{"compound": "Co(C2H4N4)(H2O)5²⁺ (aq)", "system": "octahedral, quartet, ligand bound by 1 ring N, protonated at ring N; ligand, in any protonation state: 3-amino-1,2,4-triazole", "method": "B3LYP-D4/C-PCM with no outer waters", "bond distance between the cobalt centre and the N donor in the ligand ring [Å]": 2.078, "shortest Co–O_w bond distance [Å]": 2.130, "longest Co–OH2 bond length [Å]": 2.158}